First-principles data

With r2SCAN+SOC, we obtain for the (1 0 0) facet of YAu [Cmcm, No. 63] (5.5 Å film) a surface energy per unit area of 1.24 J/m². Calculations on a (111) slab of SrTl$_3$ (about 8 Å thick, with La for the outermost Sr) with DFT-PBEsol yield a WF of 3.53 eV. With r2SCAN+SOC, we obtain for a neutral Mo-on-Zn antisite in MoPd$_6$Zn [P4/mmm, No. 123] (32-atom cell) a DOS within ~0.4 eV of E$_F$ of 0.760 states/eV per atom. With DFT (r2SCAN), we obtain for a neutral Fe vacancy in Ba$_2$FeNbO$_6$ [Fm$\bar{3}$m, No. 225] (40-atom cell) (remark: not the ground state) a mean radial displacement of the defect's first coordination shell (positive outward) of 0.116 Å and a maximum change in position of a host atom of 0.116 Å. Calculations on the (1 1 0) facet of Sc$_2$RuPd [P4/mmm, No. 123] (4.6 Å film) with r2SCAN+SOC yield a surface energy per unit area of 1.70 J/m². Calculations on ScCuB [Cmcm, No. 63] with PET-MAD-S 1.6 (machine-learned potential) yield a B$_0$ of 122 GPa. With MVS, we obtain for a Hf dopant on a La site in LaAl$_3$O$_6$ [C2/c, No. 15] (1 in 4) a calculated widest DOS gap near the Fermi level E$_F$ of 4.131 eV and a calculated energy gap between occupied and unoccupied states of 0.602 eV. Calculations on a neutral Sn-on-Br antisite (2-fold site) in SnBr2 [P63/m] (36-atom cell, Sn-rich) with hybrid DFT (HSE06) (remark: doubtful: it includes the strain energy of another functional's geometry) yield a formation enthalpy of 2.18 eV. With PET-OMat-S (machine-learned potential), we obtain for Pd$_5$ZnBi [P4/mmm, No. 123] an atomic volume of 17.6 Å³/atom. With rVV10, we obtain for NbMo2Se6 [Cm] a DOS within ~0.2 eV of E$_F$ of 0.446 states/eV per atom. Calculations on La$_6$Pd$_{12}$PtZn$_4$ [Amm2, No. 38] (middle pair) with r2SCAN+rVV10 yield a DOS within ~0.4 eV of E$_F$ of 0.381 states/eV per atom. With PET-OMat-S (machine-learned potential), we obtain for Cd$_2$Zn$_3$S$_2$Te$_3$ [R3m, No. 160] an atomic volume of 28.2 Å³/atom. Calculations on a (110) slab of NiAu$_2$Zn (about 8 Å thick, with Cu for the outermost Au) with DFT-PBEsol yield a mean distance to the closest neighbouring atom of 2.418 Å, a thickness d from the bottommost to the topmost atom of 6.428 Å and a nearest-neighbour separation between a substitutional atom and the host film of 2.377 Å. Calculations on a Ru dopant on an Ir site in MgNbIrNi [F$\bar{4}$3m, No. 216] (1 in 8) with MS-B86bl yield a DOS within ~0.4 eV of E$_F$ of 0.825 states/eV per atom. With SG4, we obtain for a Hf dopant on a Ti site in MgTi$_3$N [R$\bar{3}$m, No. 166] (1 in 21) a DOS within ~0.4 eV of E$_F$ of 0.740 states/eV per atom. With HSE12, we obtain for the (1 0 0) facet of ordered PbSe$_{0.4}$Te$_{0.6}$ [I4/mmm, No. 139] (6.7 Å film) (remark: doubtful: it includes the strain energy of another functional's geometry) a surface energy per unit area of 0.48 J/m². Calculations on the (110) surface of Mg2SeTe [I-42d] (4.4 Å film) with hybrid DFT (HSE06) yield a surface energy per unit area of 0.34 J/m². With DFT-PBEsol, we obtain for a neutral F vacancy in Fr$_5$HF$_4$ [I4/m, No. 87] (30-atom cell, from the pure elements) a formation enthalpy of 5.67 eV. Calculations on CaAgBi [P6$_3$mc, No. 186] with DFT-PBEsol yield an atomic volume of 25.6 Å³/atom. Calculations on the (0 1 0) facet of CsAuSe$_3$ [C2/c, No. 15] (13.1 Å film) with DFT (r2SCAN) yield an ionization potential (IP) of 5.40 eV. With DFT (r2SCAN), we obtain for Zr$_2$Co$_2$Ni [Immm, No. 71] an atomic volume of 14.9 Å³/atom. With hybrid DFT (HSE06), we obtain for a (100) slab of Pd$_5$Ni$_7$ (about 12 Å thick ({10-12} on the underlying hexagonal axes), with Fe for the outermost Pd) a net magnetic moment μ of 0.94 μB/atom. With hybrid DFT (HSE06), we obtain for Zn$_6$Hg$_2$S$_6$TeSe [Imm2, No. 44] a formation enthalpy of -0.69 eV/atom. Calculations on the (100) surface of Rh2InSn [I4/mmm] (6.5 Å film) with WC yield a calculated bandgap of 0.00 eV.